{"compound": "amorphous In-Ga oxide (In:Ga = 1:2)", "system": "O atom (of those within 4 Å) whose 1s level changes most at an O vacancy (charge +2)", "method": "LAK with a full core hole on r²SCAN geometries", "remark": "such values missed their lab check; a learned potential made the glass; some sites include a lasting rearrangement of the glass", "O K-edge absorption centroid shift relative to the same atom without the defect, averaged over 37 sites [eV]": -0.13, "ΔE_centroid (O K-edge XAS, same atom with defect minus without, min over 37 sites) [eV]": -0.94, "change in centroid energy of an atom's O K-edge absorption on introducing the defect, highest of 37 sites [eV]": 0.61, "spread (1 s.d.) of the shift in the centre of gravity of the O K-edge absorption among 37 sites [eV]": 0.33, "per-atom defect-induced shift of the O K-edge centroid, averaged over the 8 O sites coordinated by 3 Ga [eV]": 0.01, "O K-edge absorption centroid shift relative to the same atom without the defect, averaged over the 5 sites coordinated by 2 In and 1 Ga [eV]": 0.02}